## zirconium carbide [#225], Co hopping between interstitial positions
PBEsol on r²SCAN geometries results
remark: not checked against measurements
migration energy for three-dimensional diffusion: 0.61 eV
solution energy at the highest saddle point, relative to bulk Co: 5.71 eV